| compound | symmetry | theory | calculated bandgap energy [eV] |
|---|---|---|---|
| SnCd3S4 | Pm | r²SCAN | 1.24 |